crystal; symmetry; system; theory; remark; result; measured
Pb2BiTaO6; Amm2; -0.75% biaxial strain in the (001) plane; PBEsol; -; cell volume per atom 16.6 Å³/atom; -
Ga2Te5; I4/m; -; r2SCAN+D4; doubtful; "average ε∞ 12.85; orientationally averaged refractive index in the long-wavelength limit 3.585"; -
GeFe2O4; Fd-3m; +0.8% uniaxial strain parallel to [111]; CHGNet 0.3.0 (machine-learned potential); -; "E(ε) − E(0) 0.233 meV atom⁻¹; stress along the uniaxial loading direction (positive for tension) 0.788 GPa"; -
tetragonal BaFe2As2; I4/mmm; ε_biax = +3% in the (001) plane; PBE; -; near-Fermi-level density of states (DOS, window half-width ≈ 0.2 eV) 0.513 states/eV per atom; -
InF3; Pm-3m; (001)-plane biaxial strain: -3.6%, cell clamped out of plane; r2SCAN; doubtful; hole conductivity effective mass (directional harmonic mean) 0.877 m_0; -
spinel LiTi2O4; -; ε_biax = +4.5% in the (001) plane; LDA; -; near-Fermi-level density of states (DOS, window half-width ≈ 0.4 eV) 0.356 states/eV per atom; -
Ti2ZrSi2; I4/mmm; -; MACE-MPA-0 (machine-learned potential); -; formation energy -0.68 eV per atom; -
GaAl2PAs2; Cm; ε_biax = -0.75% in the (001) plane; r2SCAN; -; hole conductivity effective mass (directional harmonic mean) 0.262 m_0; -
cubic SrTiO3; Pm-3m; -2% uniaxial strain parallel to [001]; PBEsol; -; "mass density 5.208 g/cm3; average nearest-neighbour interatomic distance 2.093 angstrom; smallest first-neighbour distance of strontium 2.734 angstrom; longest Sr–neighbour distance in the first coordination sphere 2.768 angstrom; avg. transverse strain εT 0.479 %"; unstrained SrTiO3 (Pm-3m): density = 5118 kg/m³, or 5.118 g/cm³ (single crystal)
C14 TiZn2; P63/mmc; +1.5% biaxial strain in the (0001) plane; PBEsol; doubtful; near-Fermi-level density of states (DOS, window half-width ≈ 0.4 eV) 1.103 states/eV per atom; -
Hg5Se2Te3; Cm; using the Cd5Se2Te3 cell parameters; r2SCAN; -; "average nearest-neighbour interatomic distance 2.728 angstrom; mean Hg-site bond distance (CN = 4) 2.768 angstrom"; -
Mn3NiN; P-4m2; ε_biax = -2.4% in the (001) plane; PBEsol; -; "a 3.660 angstrom; unit-cell parameter c 3.773 angstrom; mass density 7.805 g/cm3; average nearest-neighbour interatomic distance 1.983 angstrom; smallest first-neighbour distance of manganese 1.836 angstrom; longest Mn–neighbour distance in the first coordination sphere 1.886 angstrom"; -